## monoclinic HfRuCo₂B (space group P2/m, #10), Ag replacing Ru (AgRu), 1 out of 6
r2SCAN results
density of states within about 0.4 eV of the Fermi level: 0.415 states/eV per atom
spin polarisation near the Fermi level: -12.58 %
net spin moment of the cell: 4.155 μB
largest spin moment on one atom: 0.697 μB

## SnSSe, As replacing S (AsS) in a sheet, 1 out of 12
HSE06 results
electron affinity: 5.64 eV

## trigonal Y₃NiGa₃Sn₂ (space group P31m, #157), neutral Sn monovacancy (VSn), 27-atom simulation cell, with respect to the elemental phases
optPBE-vdW results
remark: doubtful: it includes the strain energy of another functional's geometry
formation energy: 1.25 eV

## monoclinic NaH₃N₂C₂O₃ (space group P2₁/m, #11), F replacing O (FO) (site 1 of 3), 1 out of 12
r²SCAN+D4 results
net spin moment of the cell: 1 μB
largest spin moment on one atom: 0.345 μB

## Bi3GaO6 (space group P21/c), S substituting for O (site 2 of 3), 1 in 24
LDA results
theoretical widest gap near the Fermi level: 1.912 eV
theoretical gap between filled and empty levels: 1.912 eV

## MnIrCoGe (space group F-43m), Sn substituting for Ge, 12.5% Sn
PBEsol+DMFT results
largest lasting moment of a d shell in the paramagnet: 3.584 μB
largest instantaneous moment of a d shell: 3.734 μB

## monoclinic ordered Cd₀.₆₂₅Zn₀.₃₇₅Se (space group Cm, #8)
HISS results
theoretical widest gap near the Fermi level: 2.078 eV
theoretical gap between filled and empty levels: 2.078 eV

## triclinic La₂W₂O₉ (space group P1̄, #2), Hf replacing La (HfLa) (site 2 of 2), 1 out of 4
LDA results
net spin moment of the cell: 0.999 μB
largest spin moment on one atom: 0.446 μB